DFT results

compound, case, theory, ⟨Zr–O⟩ [angstrom], ⟨Zr–N⟩ [angstrom], average bridged Zr–Zr distance [angstrom], shortest intermolecular O···H distance [angstrom], shortest intermolecular C···H distance [angstrom], min. intermol. H-H dist. [angstrom]
solid Zr2(C7H17N2O)2(OEt)6 (C7H17N2O has SMILES CN(C)CC([O-])CN(C)C), "molecular crystal, space group P-1, 2 formula units per primitive cell, hypothetical packing copied from the Ti analogue, an ordered model of a disordered crystal", rev-vdW-DF2, 2.071, 2.554, 3.573, 2.35, 2.67, 2.20